Formula & Space group & Case & Theory & Remark & Result \\
\hline
single N adatom on the clean (0001) surface of α-quartz SiO$_{2}$, reconstructed into siloxane bridges & - & - & transition-state theory on r²SCAN+rVV10 & this method missed its lab check on barriers; the search for paths was incomplete; the adatom is metastable, as it's lower once it enters or rearranges the surface; the prefactor is assumed, and may be tenfold off; only a scale, as the barrier is under 3 kT & per-path rate constant for hopping in the lowest-barrier direction at 25 °C 3.7e+12 s⁻¹; per-path rate constant for hopping in the lowest-barrier direction at 100 °C 5.2e+12 s⁻¹; per-path rate constant for hopping in the lowest-barrier direction at 250 °C 8.2e+12 s⁻¹; per-path rate constant for hopping in the lowest-barrier direction at 400 °C 1.1e+13 s⁻¹ \\
an O vacancy with added N near the interface of nitrided SiO2 on the polar faces of 4H-SiC & - & 0.9 Å into the amorphous SiO2 from interface 1, the Si face, (0001), of 4H-SiC against nitrided SiO2 & TASK & one site in one model; shallow levels aren't counted & most stable defect charge state at the valence-band edge of 4H-SiC 0.00 e; q(E$_{F}$ = E$_{C}$), 4H-SiC -1 e \\
C2H4 adsorbed on bare Ti(0001) & - & coverage 0.84 per nm², reacted: split into C2H2 (on Ti) and 2 × H (on Ti), 2 C-H bonds opened & rev-vdW-DF2 & the same calculation in r2SCAN+rVV10 missed its lab check; the program warned about an electronic state; other products may be lower & ΔE$_{ads}$, reactive, from the gas phase (exothermic < 0) -4.37 eV \\
interstitial O near the interface of Al2O3 on Al0.25Ga0.75N(0001) & - & 0.5 Å into the Al0.25Ga0.75N from interface 1, the Ga face, (0001), of Al0.25Ga0.75N against Al2O3, bonded to 1 Al + 3 Ga at charge +2, bonded to 1 Al + 2 Ga at charge -2 & TASK & one site in one model; includes a wider rearrangement of the stack; the defect moves or rebonds away from this site; the same calculation in HSE06 missed its lab check & +2/+1 CTL relative to the Al$_{0.25}$Ga$_{0.75}$N VBM 0.59 eV; +1/0 CTL relative to the Al$_{0.25}$Ga$_{0.75}$N VBM 0.65 eV \\
SiH$_{2}$F-SiH$_{3}$ + OH⁻ + N(CH$_{3}$)$_{4}$⁺ (aqueous Si–Si cleavage, Si cluster model) & - & microsolvated by 3 additional H2O, c(preassociated etchant) = 1 mol/L, associative path & ωB97M-V/SMD//B3LYP-D4 & this method missed its lab check; no saddle was found, so a constrained structure stands in for it; in ωB97M-V/SMD it lies below a neighboring minimum, so is no barrier from that side & relative Gibbs energy of TS1 (Si-O formation, 25 °C, separated reactants taken as zero) 24.5 kJ/mol \\
diamond (carbon) & - & substitutional Be, charge state +1, total spin 3/2, approximate point group Td (-43m) & r²SCAN on HSE06 geometries & - & net spin magnetization summed over all Be sites 0.26 electrons; net spin magnetization summed over all C sites 2.74 electrons \\
aqueous [Ta(C6H12NO3)(OH)2] & - & distorted octahedral, singlet, ligand bound by 3 alcohol O and 1 amine N; ligand, in any protonation state: triethanolamine & ωB97M-V/SMD//B3LYP-D4 with no outer waters & - & highest occupied MO energy -9.672 eV; LUMO energy (may be a diffuse state) 0.837 eV; implicit-solvent free energy of solvation -90.2 kJ/mol; magnitude of the dipole moment 9.57 D \\
amorphous Ga$_{2}$O$_{3}$ & - & O atom (of a hydroxyl; neighbours Ga at 1.96 Å (which has 5 O), Ga at 2.05 Å (6 O), Ga at 2.14 Å (5 O); H at 0.992 Å; 0.99 Å from the defect) at interstitial H (charge +1; as a hydroxyl; nearest metals Ga at 2.4 Å, Ga at 2.4 Å, Ga at 2.5 Å, Ga at 2.5 Å and Ga at 2.6 Å) & r2SCAN & not checked against measurements; a learned potential made the glass; without the cell's charged background, about 0.2 eV higher per unit of positive charge; with the core hole its sign may differ & O 1s BE shift (initial state only) vs. mean O BE of the defect-free film 0.70 eV; initial-state O 1s core-level shift (CLS) from the same atom's binding energy in the pristine structure 1.65 eV \\
OH-covered a-InGaZnO$_{4}$ with 6.9 OH sites per nm² & - & reaction O-H* + Sn(OMe)4 → O-Sn(OMe)3* + MeOH (first ligand exchange), simulation cell of area 1.16 nm² & transition-state theory on RPBE//r²SCAN+rVV10 & r2SCAN+rVV10 missed its lab check on barriers; one patch of a glass that a learned potential made & common logarithm of the rate coefficient in s⁻¹ for reaction from the adsorbed state at T = 100 °C 3.6; common logarithm of the rate coefficient in s⁻¹ for reaction from the adsorbed state at T = 200 °C 5.2; common logarithm of the rate coefficient in s⁻¹ for reaction from the adsorbed state at T = 300 °C 6.2; common logarithm of the rate coefficient in s⁻¹ for reaction from the adsorbed state at T = 400 °C 6.9 \\
reconstructed bare monoclinic HfO$_{2}$(001) with O then replaced by 2 F at 5.7 per nm² & - & recoil ejection of HfF from the surface, collective outward-normal kick to HfF, 3 Hf-O and 3 Hf-F surface bonds, Hf 1.69 Å below the highest atom, 1.06 nm² cell, 0 K & r²SCAN molecular dynamics & not checked against measurements & estimated outward kinetic energy of the ejected HfF$_{4}$ after a recoil of 13.7 eV 2.14 eV; estimated outward kinetic energy of the ejected HfF$_{4}$ after a recoil of 17.68 eV 6.93 eV; estimated outward kinetic energy of the ejected HfF$_{4}$ after a recoil of 29.47 eV 17.64 eV \\
wurtzite zinc(II) oxide & P6$_{3}$mc & Cu at the Zn position adjacent to S at the O position, charge 0, spin 1/2, about Cs symmetry, nucleus: O with 3 Zn at 1.94 Å and 1 Cu at 2.12 Å, 2.12 Å from the atom with the most spin & PBEsol on HSE06 geometries & - & oxygen-17 quadrupole coupling constant (QCC) 1.82 MHz; site spin magnetisation (Voronoi-cell integration) 0.010 electrons \\
amorphous mixed oxide of indium, gallium and zinc in the atomic proportions 10:1:1 & - & O atom (neighbours In at 2.08 Å (which has 5 O), In at 2.19 Å (5 O), In at 2.22 Å (4 O), In at 2.43 Å (5 O); 3.19 Å from the defect) at an O vacancy (charge +1; the missing O was bonded to 2 In and 1 Ga; nearest metals In at 1.8 Å, In at 2.2 Å, Ga at 2.8 Å, In at 3.2 Å and In at 3.5 Å) & LAK on r²SCAN geometries & not checked against measurements; a learned potential made the glass; it may ionize in a larger cell; this form is never the stable one in HSE06 & ¹⁷O a$_{iso}$ -60.9 MHz; ¹⁷O hyperfine tensor eigenvalue closest to zero -46.4 MHz; ¹⁷O HFC tensor principal value of intermediate magnitude -46.6 MHz; oxygen-17 principal hyperfine parameter A of largest magnitude -89.7 MHz \\
Al atom at the coherent Rh/Ru interface with Rh(111) ∥ Ru(0001) & - & areal solute density 1/0.75 nm⁻², commensurate 1:1 surface cells, θ = 0°, ε(Ru) = -0.6%, -0.6% & r2SCAN & not checked against measurements; an idealized interface, with no sites tried inside the Ru; the host has moments that may be an artifact; the conductor would break within itself first & ΔE$_{seg}$ (free surface) for a solute moving from a bulk Rh substitutional site onto the Rh fracture surface, negative if bound -0.28 eV \\
rhombohedral barium titanium oxide & - & Ag interstitial defect & r²SCAN with HSE06 band edges & a lower state may be missing & ZPL position for hole capture by a center of charge +1 2.05 eV; Franck–Condon shift for hole capture at charge +1 1.15 eV; classical hole capture barrier (q = +1) 0.18 eV \\
B1 magnesia & - & Sc at the Mg position, net spin moment: 0 μB for charge +1, 1 μB for charge 0 & DD-r²SCAN & such values missed their lab check & reorganisation energy λ for q = +1, starting at the q = 0 equilibrium geometry 1.37 eV; Huang–Rhys factor in charge state +1, starting from the geometry of charge state 0 17; ħω_eff, charge state q = +1, along the +1/0 configuration coordinate 78 meV; reorganisation energy λ for q = 0, starting at the q = +1 equilibrium geometry 1.38 eV; Huang–Rhys factor in charge state 0, starting from the geometry of charge state +1 17; ħω_eff, charge state q = 0, along the +1/0 configuration coordinate 77 meV \\
H at the Σ11 (113)[1-10] symmetric tilt grain boundary in fcc Au & - & one solute atom per 0.71 nm² & PBEsol & only its sign in r2SCAN was checked against measurements & ΔW$_{sep}$ per solute atom (Rice-Wang), as-cleaved solute site, negative for embrittlement -0.46 eV \\
wurtzite aluminium nitride & P6$_{3}$mc & Fe interstitial defect, charge state +3, 1 unpaired electron & r2SCAN & - & iron–nitrogen distance for the 3 closest nitrogen neighbors 2.00 angstrom; spring constant along the Fe–N axis for each of the 3 nearest N atoms 6.5 eV/Å²; iron–nitrogen separation for the 4th to 6th closest neighbouring nitrogen atoms 2.16 angstrom; Fe–N stretching force constant for the 4th to 6th nearest N atoms 1.5 eV/Å²; iron–aluminum distance for the 3 closest aluminum neighbors 2.22 angstrom; spring constant along the Fe–Al axis for each of the 3 nearest Al atoms 11.1 eV/Å² \\
W on the Co site at the CSL interface between Si-terminated CoSi$_{2}$(111) and Ru(0001) & - & areal solute density 1/0.86 nm⁻², commensurate 7:13 surface cells, θ = 5.2°, ε(Ru) = 2%, 2% & RPBE & the same calculation in r2SCAN missed its lab check; an idealized interface, with no sites tried inside the Ru; the conductor would break within itself first & Rice-Wang change in work of separation per solute atom, solute on the CoSi$_{2}$ fracture surface (negative if embrittling) 1.24 eV \\
cubic Y2O3 & Ia-3 & Cu on Y's site, charge +1, spin 1/2, on the Y site with 6 O at a mean 2.28 Å, about C1 symmetry, nucleus: O with 1 Cu at 1.91 Å and 3 Y at 2.35 to 2.74 Å, 3.05 Å from the atom with the most spin & HSE06 & - & isotropic hyperfine parameter a for ¹⁷O -4.44 MHz; A$_{dip}$(¹⁷O) (A∥ = A$_{iso}$ + 2A_dip) -4.95 MHz; oxygen-17 quadrupole coupling constant (QCC) -7.79 MHz; η$_{EFG}$ 0.14; site spin magnetisation (Voronoi-cell integration) 0.029 electrons; l = 0 projected spin population in the atom's PAW sphere 0.001 electrons \\
hydroxylated m-ZrO$_{2}$($\bar{1}$11) at a bridging OH coverage of 4.5 nm⁻² & - & surface O atom (bonded to H and Zr, and to Mo of the adsorbate; 0.2 Å above the adsorbate-free surface's top heavy atom) beside intact adsorbed MoOCl4, adsorbed at an areal density of 0.75/nm² & HSE06 ΔSCF on r²SCAN+rVV10 geometries & its lab check passed, but had no case like this; a bond of the surface opens & binding energy E$_{b}$ of the oxygen 1s level with respect to the vacuum level of the surface without adsorbates (calibrated to one measured line) 536.46 eV; O 1s relative binding energy (substrate line set to zero) 1.82 eV \\
Si–N bond scission by N(CH$_{3}$)$_{4}$⁺/OH⁻ in water for the Si(NH$_{2}$)(OH)$_{2}$-NH$_{2}$ cluster model of silicon nitride & - & microsolvated by 3 additional H2O, c(preassociated etchant) = 1 mol/L, associative path & LC-ωPBE-D3(BJ)/SMD//B3LYP-D4 & this method missed its lab check; ωB97M-V's Si-N barriers are far below those from measured etch rates & Gibbs free energy barrier at 25 °C (largest rise from the reactants or any preceding minimum) 58.5 kJ/mol; common logarithm of the transition-state theory (TST) rate per bond per second with 1 molar pre-associated etchant at 25 °C 2.5 \\
amorphous mixed oxide of indium, gallium and zinc in the atomic proportions 3:2:1 & - & O atom (neighbours Ga at 1.81 Å (which has 4 O), Ga at 1.88 Å (5 O), In at 2.10 Å (6 O); 3.44 Å from the defect) at an O vacancy (charge 0; the missing O was bonded to 3 In and 1 Ga; nearest metals In at 1.9 Å, In at 2.1 Å, In at 2.4 Å, Ga at 2.4 Å and Ga at 3.7 Å), 1 eV broadening applied, energy calibrant: measured ZnO peak & LAK with a full core hole on r²SCAN geometries & not checked against measurements; a learned potential made the glass; it may ionize in a larger cell & O K-edge absorption cross section at the 1st of 4 peaks 0.83 Mb; absolute height of the 2nd of 4 peaks in the oxygen K-edge absorption spectrum 0.80 Mb; O K-edge XANES peak cross-section (peak 3 of 4) 0.91 Mb; photoabsorption cross-section σ at O K-edge peak 4 of 4 0.34 Mb \\
near-interfacial V_Si center in a Si$_{2}$N$_{2}$O-on-Si(001) stack & - & d = 2.1 Å into Si from interface 2, 4 bonded Si neighbours & r2SCAN & one site in one model; the same calculation in HSE06 missed its lab check & U_eff = E(q+1) + E(q−1) − 2E(q) at q = +1 0.28 eV; U_eff = E(q+1) + E(q−1) − 2E(q) at q = 0 0.93 eV; U_eff = E(q+1) + E(q−1) − 2E(q) at q = -1 0.55 eV \\
gaseous SiMe3(StBu) & - & name: (tert-butanethiolato)trimethylsilane & binary-encounter-Bethe (BEB) theory on G0W0 levels//ωB97X-D3(BJ) & not checked against measurements & electron-impact TICS at 70 eV 29.2 Å²; electron-impact TICS at 100 eV 27.9 Å²; electron-impact TICS at 200 eV 21.5 Å²; electron-impact TICS at 500 eV 12.3 Å²; electron-impact TICS at 1000 eV 7.36 Å² \\